Simulation summary

Calculations on an O atom (bonded to 3 In and 1 Zn; 2.89 Å from the defect) at an O vacancy holding two H (charge +2; as one H on metal and a hydroxyl; the missing O was bonded to 2 In and 1 Ga; nearest metals Ga at 1.7 Å, In at 2.3 Å, In at 2.9 Å, In at 3.3 Å and Zn at 3.4 Å) in amorphous In-Ga-Zn-O (In:Ga:Zn = 3:1:1) with LAK on r2SCAN geometries (remark: such values missed their lab check; a learned potential made the glass; includes a lasting rearrangement of the glass) yield an electric quadrupole coupling constant C_Q of the O-17 nucleus of 2.95 MHz.

With HSE06, we obtain for Al on Ga's site next to a vacancy of O in beta-Ga2O3 [C2/m] (on the O site with 3 Ga neighbours at a mean 1.91 Å and the Ga site with 6 O neighbours at a mean 2.00 Å, net spin 1 μB at charge +1 and 0 μB at charge 0, in a metastable form at charge 0) (remark: one charge is never the lowest (negative U); the pair isn't bound at some charges; such energies were too low in their lab check) a vertical emission energy for radiative capture of an electron by the defect in charge state +1 of 0.14 eV and a vertical optical ionization energy, electron to the conduction band, initial charge state 0 of 3.22 eV.

Calculations on BP [F-43m] (in tension along [110], other stresses relaxed) with r2SCAN yield a bond distance r_B–P (bond with the largest elongation, ε_tensile = 12.5%) of 2.101 angstrom, a bond distance r_B–P (bond with the largest elongation, ε_tensile = 15%) of 2.131 angstrom, a bond distance r_B–P (bond with the largest elongation, ε_tensile = 17.5%) of 2.160 angstrom and a bond distance r_B–P (bond with the largest elongation, ε_tensile = 20%) of 2.190 angstrom.

With r2SCAN with HSE06 band edges, we obtain for Fe on Nb's site in B-Nb2O5 [C2/c] (remark: less sure for a partly filled d or f shell; the host's gap is unsure; this method missed its lab check) a (3+/6+) level relative to the valence band maximum of 0.99 eV, a (3+/6+) level's depth below the conduction band minimum of 3.07 eV, a (3-/2-) level relative to the valence band maximum of 3.57 eV and a (3-/2-) level's depth below the conduction band minimum of 0.49 eV.

With HSE06, we obtain for the Sb_Zn defect in zincite (ZnO) (total magnetic moment 0 μB for q = +3 and 1 μB for q = +2, metastable configuration at q = +3) (remark: one charge is never the lowest (negative U)) a configuration-coordinate difference ΔQ between the q = +3 and q = +2 equilibrium geometries of 1.64 amu^½ Å and a ΔR_max between charge states +3 and +2 of 0.11 angstrom.

With DD-r2SCAN, we obtain for Ti on Hf's site next to interstitial H in monoclinic HfO2 [P21/c] (net spin 0 μB at charge +1 and 1 μB at charge 0, in a metastable form at charge +1) (remark: such values missed their lab check) a lattice relaxation energy in charge state +1, starting from the relaxed structure of charge state 0 of 1.06 eV, a Huang–Rhys factor in charge state +1, starting from the geometry of charge state 0 of 19, an effective harmonic phonon energy of the q = +1 potential energy curve in the +1/0 configuration coordinate diagram of 48 meV, a lattice relaxation energy in charge state 0, starting from the relaxed structure of charge state +1 of 1.10 eV, a Huang–Rhys factor in charge state 0, starting from the geometry of charge state +1 of 21 and an effective harmonic phonon energy of the q = 0 potential energy curve in the +1/0 configuration coordinate diagram of 46 meV.

Calculations on the Ir_Si defect in 3C-SiC [F-43m, no. 216] (3C polytype, charge 0, spin 1/2, about Cs symmetry, nucleus: Ir with 4 C at 1.99 to 2.00 Å, part of the defect and with the most spin) with PBEsol on HSE06 geometries (remark: probably depends on the cell's size) yield a spin density integrated over the atom's Voronoi cell of 0.106 electrons.

With rev-vdW-DF2, we obtain for the reaction RuCp2* → Ru(cyclo[CCHCHCHCH])(Cp)* + H* on Al-terminated RuAl(100) precovered with 14.9 Al per nm² (surface cell area 1.61 nm²) (remark: this method missed its lab check on clean surfaces' barriers; the layer is metastable; DFT didn't follow the whole path) a TS energy vs. gas-phase reactant of 0.34 eV.

Calculations on Hf_In-Zn_In in bixbyite In2O3 [Ia-3, no. 206] (charge 0, on the In site with 6 O at 2.13 to 2.23 Å and the In site with 6 O at 2.18 Å, atom: O with 1 Hf at 2.12 Å, 2 In at 2.13 to 2.19 Å and 1 Zn at 2.24 Å, 2.1 Å from the defect) with PBEsol ΔSCF on r2SCAN geometries (remark: such values missed their lab check) yield an O 1s BE shift vs. pristine crystal of -0.10 eV.

Calculations on a cluster of 3 Bi atoms on a WS2 monolayer (most favorable lying-down configuration) with r2SCAN+rVV10 yield a shortest Bi-Bi bond length in the cluster of 2.86 angstrom, a minimum distance to surface S atoms of 3.43 angstrom, a Q_Bader of the cluster of 0.21 e, a Hirshfeld net spin population N↑ − N↓ of the cluster of 0.8 μ_B and a cluster–support adhesion energy, E_adh (gas-phase cluster fixed in the adsorbed geometry as reference, positive for binding) of 0.68 eV.

With PBEsol, we obtain for RuSi [Pm-3m, no. 221] (relaxed [111] tensile loading at a fixed hydrostatic pressure of 4 GPa, with the pressurized crystal as the stress and strain reference) (remark: past the first instability in r2SCAN) a true stress at 25% elongation of 23.9 GPa, a true stress at 27.5% elongation of 23.9 GPa, a true stress at 30% elongation of 23.9 GPa, a true stress at 32.5% elongation of 23.7 GPa, a true stress at 35% elongation of 23.6 GPa and a true stress at 37.5% elongation of 23.4 GPa.

Calculations on SiH3N(CH3)2 adsorbed on Ni/Si-terminated NiSi(111) precovered with 0.6 iPr-dad per nm² (1.54 nm² cell, iPr-dad: 1,4-diisopropyl-1,4-diazabutadiene) with RPBE//rev-vdW-DF2 (remark: the same calculation in rev-vdW-DF2 missed its lab check on clean surfaces; an adsorbed state may be short-lived) yield an adsorption energy ΔE_ads (exothermic negative) of 0.07 eV.